Simulation summary

GeHfO3 (I4/m, no. 87) | DFT-PBEsol | electron effective mass: 0.43 m_0